Simulation summary

When orthorhombic PtNiMo [Imm2, No. 44] is calculated with r²SCAN, the minimum molybdenum–platinum bond distance d_min is 2.62 Å and the minimum molybdenum–nickel bond distance d_min is 2.64 Å.
We ran r²SCAN on tetragonal Ga₄AgCu₃La₂ [P4̄m2, No. 115] and found that its bulk modulus K is 91 GPa.
When WNi6Rh [I4/mmm] is calculated with r²SCAN, the shear modulus μ is 101 GPa, the E-modulus is 265 GPa, the Poisson ratio (ν) is 0.32, the theoretical density is 11.5 g cm⁻³, the bulk modulus B is 236 GPa and the A^U is 1.3.
We ran r²SCAN on trigonal Cs₂SO₃ [P3̄m1, No. 164] and found that its in-plane electron effective mass m*_ab is 1.4 mₑ and its electron effective mass along c is 1.4 mₑ.
We ran r²SCAN on cuprostibite (dicopper antimonide) and found that its ρλ product along the least favorable axis is 14.6 ×10⁻¹⁶ Ω m².
When hexagonal Ni₂La₂GeP [P6̄m2, No. 187] is calculated with r²SCAN, the bulk modulus K is 102 GPa.
When trigonal PtIrLa₂ [P3̄m1, No. 164] is calculated with r²SCAN, the reflectance at a wavelength of 450 nm is 42 %, the reflectance at a wavelength of 550 nm is 36 %, the reflectance at a wavelength of 633 nm is 32 % and the reflectance at a wavelength of 650 nm is 33 %.
When Ba2SrMoO6 [I4/m] is calculated with r²SCAN, the Bader volume averaged over Ba sites is 23.8 Å^3, the Bader volume averaged over Sr sites is 15.3 Å^3, the Bader volume averaged over Mo sites is 8.3 Å^3 and the Bader volume averaged over O sites is 14.3 Å^3.
We ran HSE on trigonal PtKAtO₆ [P312, No. 149] and found that its calculated band gap is 2.09 eV.
When rhombohedral SnPd₆Ba₂As [R3̄m, No. 166] is calculated with r²SCAN, the volume-normalised absorption cross-section of a small spherical particle in water over 400–700 nm is 21 μm²/μm³ and the volume-normalised absorption cross-section of a small spherical particle in water over 700–1350 nm is 6.9 μm²/μm³.
We ran r2SCAN+rVV10 on C6H14Cl3N2NaO8 [P-1] and found that its Bader volume averaged over Na sites is 9.0 Å^3, its Bader volume averaged over C sites is 7.1 Å^3, its Bader volume averaged over O sites is 19.6 Å^3, its Bader volume averaged over N sites is 15.4 Å^3, its Bader volume averaged over H sites is 2.1 Å^3 and its Bader volume averaged over Cl sites is 27.5 Å^3.
When trigonal LaGeI [P3̄m1, No. 164] is calculated with r2SCAN+rVV10, the bulk modulus K is 28 GPa.
When Ti3TaSn2C2 [P3m1] is calculated with r²SCAN, the Ti 3d contribution to N(E_F) in states per eV per Ti atom is 0.76, the Ta 5d contribution to N(E_F) in states per eV per Ta atom is 0.70, the Sn 5s contribution to N(E_F) in states per eV per Sn atom is 0.030, the Sn 5p contribution to N(E_F) in states per eV per Sn atom is 0.20 and the C 2p contribution to N(E_F) in states per eV per C atom is 0.056.
When RuB [P-6m2] is calculated with r²SCAN, the unscreened intraband plasma energy is 5.98 eV, the minimum unscreened plasma energy over polarizations is 3.77 eV, the first (lowest) plasmon energy is 13.57 eV, the onset of interband transitions is 0.68 eV, the absorptance averaged over the solar spectrum in the opaque limit is 48 % and the luminous transmittance T_lum for a 10 nm thin film is 31 %.
When trigonal In₄Sc₂O₉ [P3̄c1, No. 165] is calculated with r2SCAN with spin–orbit coupling, the hole-band spin splitting is 0.00 meV, the spin-splitting parameter α of the valence band is 0.00 eV Å, the conduction-band spin splitting is 0.00 meV and the coefficient α of the linear-in-k spin splitting in the conduction band is 0.00 eV Å.
When Ti2TaVC4 [P2/m] is calculated with r²SCAN, the atomic volume is 10.1 Å^3/atom.